With Tersoff (force field), we obtain for ordered Ge0.875Si0.125 in Cm, No. 8 (+2.25% shear strain between [100] and [010]) a wavenumber of the lowest-lying optical phonon at the Brillouin zone centre (negative if imaginary) of 112.0 cm-1. With DFT-PBEsol, we obtain for Sr2Cu2GeSi in P4mm a D(E) averaged from about 0.2 eV below to about 0.2 eV above E_F of 0.495 states/eV per atom, a G_H of 31.94 GPa, an E_Hill of 78.65 GPa, an elastic modulus C11 of 121.8 GPa, an elastic modulus C12 of 20.94 GPa and an elastic modulus C13 of 32.46 GPa. With DFT-r2SCAN, we obtain for LiZn2AlSe4 in I-42m, No. 121 an average electron effective mass of 0.19 m₀. With DFT-PBEsol, we obtain for Ti2TaNbC4 in Pmm2, No. 25 a cell length a of 3.095 angstrom, a b lattice parameter of 4.379 angstrom, a cell parameter along the c axis of 6.176 angstrom, a mass per unit volume of 8.285 g/cm³ and a mean distance to the closest neighbouring atom of 2.169 angstrom.